DFT results

r²SCAN on HSE06 geometries gives the Li–vacancy complex (Li$_{\mathrm{Ga}}$–V$_{\mathrm{O}}$) in β-gallium oxide (charge -1, spin 1/2, on the O site with 3 Ga at a mean 1.91 Å and the Ga site with 6 O at a mean 2.00 Å, about C1 symmetry, nucleus: Li with 5 O at 1.93 to 2.25 Å, part of the defect, 3.45 Å from the atom with the most spin) (remark: this charge is never the stable one) an isotropic ⁷Li hyperfine coupling a of 0.03 MHz, an axial ⁷Li hyperfine coupling b (A∥ = a + 2b) of 1.02 MHz, a quadrupole coupling eQVzz/h of ⁷Li of -0.17 MHz and a net spin on the atom (in its Voronoi cell) of 0.030 electrons.